crystal	space group	system	functional	remark	result
Cu<sub>2</sub>BeBr<sub>4</sub>(100)	I-42m	5.6 Å thick	DFT-HSE06	-	mean distance to the nearest neighbour 2.232 Å; distance between the film's outermost nuclei 5.511 Å; shortest distance between two atoms 2.132 Å
BiSbSe<sub>4</sub>	P-1	-	r2SCANh	doubtful: it includes the strain energy of another functional's geometry	energy of mixing from SbSe2 and BiSe2 in the C2/m structure 1.060 meV/atom
Zr<sub>2</sub>BN(001)	Cmcm	12.7 Å thick	HISS	-	work function 3.2 eV
Au3Ag7Al	P3	neutral Ag vacancy (next to 9 Ag and 3 Au), 33-atom cell, from the pure elements	AM05	doubtful: it includes the strain energy of another functional's geometry	formation energy 1.2 eV
L11 CuPt	-	Ag dopant on a Pt site, on 1 of 16 sublattice sites	WC	-	density of states within about 0.4 eV of the Fermi level 0.519 states/eV per atom
Cu<sub>2</sub>RhSc	P4/mmm	neutral Rh antisite on the Cu site, 32-atom supercell, elemental reference states	DFT-PBEsol	-	formation energy -1.0 eV
GaZnTiZr(100)	I-4m2	8.3 Å thick	DFT (LDA)	-	work function 3.6 eV
AlZn<sub>2</sub>PdPt<sub>2</sub>Ti<sub>3</sub>	Amm2	neutral Pt-site vacancy, 27-atom supercell, elemental reference states	r2SCAN+SOC	doubtful: it includes the strain energy of another functional's geometry	formation energy 3.8 eV